Mo3Cd on amorphous HfO2 / r²SCAN with HSE06 band edges (remark: a learned potential made the glass; doubtful) / EF − Ev at the interface: 4.042 eV
Sb segregated at the SiO₂/Si(111) interface on the Si site, graded interface model, 2D concentration of 1.95×10¹⁴ atoms per cm² / r2SCAN (remark: a nearly equal site gives another shift; an idealized interface; this method failed its lab check) / segregation energy relative to bulk silicon: 0.09 eV